Computed values

formula, symmetry, system, functional, remark, result
monoclinic HfO2, P21/c, "Sc on Hf's site next to Y on Hf's site, charge -1, spin 1/2, about C1 symmetry, nucleus: O with 3 Hf at 2.04 to 2.18 Å, 2.7 Å from the atom with the most spin", r2SCAN on HSE06 geometries, this charge is never the stable one; in a test radical the isotropic part was over 25% off the all-electron value, isotropic ¹⁷O hyperfine coupling a -12.8 MHz; axial ¹⁷O hyperfine coupling b (A∥ = a + 2b) -11.0 MHz
α-Al2O3, R-3c, "La on Al's site next to Y on Al's site, charge +1, spin 1/2, about C1 symmetry, nucleus: O with 4 Al at 1.86 to 1.98 Å, 2.61 Å from the atom with the most spin", DD-PBE0 on HSE06 geometries, -, isotropic ¹⁷O hyperfine coupling a -2.58 MHz; axial ¹⁷O hyperfine coupling b (A∥ = a + 2b) -3.23 MHz; quadrupole coupling eQVzz/h of ¹⁷O 2.33 MHz; net spin on the atom (in its Voronoi cell) 0.016 electrons